Calculations on gaseous HfBr(NMe2) (name: bromo(dimethylamido)hafnium) with ωB97M-V//ωB97X-D3(BJ) yield a Hf 5d character of the excess-electron orbital in the relaxed anion of 92 %, a fraction of the relaxed anion's excess-electron orbital outside the occupied free-atom shells of 6 % and a root-mean-square (RMS) radius of the orbital occupied by the extra electron in the geometry-optimized anion of 1.6 Å.